Calculated properties

## LaAuSn in P63/mmc
DFT (LDA) results
density of states N(E) averaged over approximately EF ± 0.2 eV: 0.417 states/eV per atom

## α-TiAu
PBEsol+DMFT results
maximum dynamically screened moment of a d shell in the paramagnetic state: 0.115 μ_B
maximum equal-time d-shell moment: 1.659 μ_B
quasiparticle mass renormalisation: 1.155

## TiCo2Pt in P4/mmm, -2.25% (001) biaxial strain
SevenNet-l3i5 (machine-learned potential) results
V/N: 12.8 Å^3/atom

## Al4PAs2Sb in Pmm2
DFT-r2SCAN results
V/N: 23.7 Å^3/atom

## Rb4KH5 in R-3m
r²SCAN+D4 results
formation energy per atom: -0.30 eV atom⁻¹

## GaBP2 in R3m, +0.5% (10-10) biaxial strain
DFT-PBEsol results
strain energy per atom: 0.561 meV atom⁻¹
avg. in-plane stress (+ = tension): 1.334 GPa

## YTiIrZn in F-43m
DFT-r2SCAN results
formation energy per atom: -0.46 eV atom⁻¹

## L12 TiIr3 in Pm-3m, at 20 GPa
PBEsol+DMFT results
maximum dynamically screened moment of a d shell in the paramagnetic state: 0.030 μ_B
maximum equal-time d-shell moment: 1.570 μ_B
quasiparticle mass renormalisation: 1.014

## Be2SSe in P-4m2, under 1.5 GPa
DFT-HSE06 results
calculated band gap Eg: 3.35 eV

## BaHfN2O8 in C2/m
DFT-r2SCAN results
calculated min. direct gap: 3.833 eV

## Ir3WO8 in Immm
optB86b-vdW results
net magnetization: 0.00 μ_B/atom

## Ba2InGa3 in Cm
PET-OMat-S (machine-learned potential) results
bulk modulus B0: 33 GPa